Calculated properties

| formula | symmetry | theory | remark | electron band mass [m0] |
|---|---|---|---|---|
| AlGa2P2Sb | I-4m2, tetragonal | mBJ | - | 0.19 |
| BeCdZn2S4 | Cm | r2SCAN | - | 0.22 |
| Al2Ga4As5P | Cm, monoclinic | r2SCAN | - | 0.18 |
| Mg4Hg2SeTe5 | P3m1, trigonal | r2SCAN | doubtful: the gap is so narrow that the bands may be inverted | 0.11 |